Simulation summary

At the hybrid DFT (HSE06) level, ordered LaTa0.5Nb0.5O4 (Cm) (remark: doubtful: it includes the strain energy of another functional's geometry) shows an excess enthalpy over a mechanical mixture of Cmc21 LaTaO4 and Cmc21 LaNbO4 of 0.520 meV atom⁻¹.